2H-MoSe2 in P6_3/mmc, hexagonal, Ge(Se)
functional: DD-RSH-CAM
Ge–Mo nearest-neighbour bond length for charge 0: 2.47 Å
off-centre displacement of the Ge atom at charge 0: 0.05 Å